First-principles data

Calculations on Ta$_2$CaO$_6$ (#12) with DFT-PBEsol yield an average electron effective mass of 1.18 m₀.

Calculations on HfCs$_2$BrCl$_4$I (#107) with DFT-PBEsol (remark: doubtful) yield an average electron effective mass of 1.56 m₀.

Calculations on SbAsSe$_4$ (#8) with DFT-r2SCAN yield an average electron effective mass of 0.30 m₀.

With r2SCAN+D3(BJ), we obtain for a 2D sheet of Pt$_2$Sn$_3$S$_{10}$ (#12) (1-layer slab) (remark: doubtful: the result may have an error that comes from the set-up or the analysis) an average electron effective mass of 0.83 m₀.

With r2SCAN+D3(BJ), we obtain for MoW$_2$Se$_2$S$_2$Te$_2$ (#8) (remark: doubtful) an average electron effective mass of 0.63 m₀.

With HISS, we obtain for Ga$_2$Mg$_2$S$_2$Se$_3$ (#164) an average electron effective mass of 0.18 m₀.

Calculations on Sc2Sb2Se3Te3 (Cm) with r2SCAN+D3(BJ) yield an average electron effective mass of 0.45 m₀.

With DFT-HSE06, we obtain for BeMg₂TeSeS (#8) an average electron effective mass of 0.27 m₀.